Ti2CN in I4_1/amd, no. 141, V_Ti–F complex, F next to 5 Ti and 1 C, host C displaced off the lattice sites; DFT (r2SCAN) (remark: not checked against measurements; the lowest interstitial has a host atom off its site, which may take a high barrier to reach; in the undisturbed crystal it would dissolve less, bind to vacancies much more strongly and perhaps move faster); interstitial F–vacancy binding energy without zero-point correction (positive = attractive): 3.94 eV; vacancy trapping energy of interstitial fluorine with zero-point correction (positive when trapping is favorable): 3.95 eV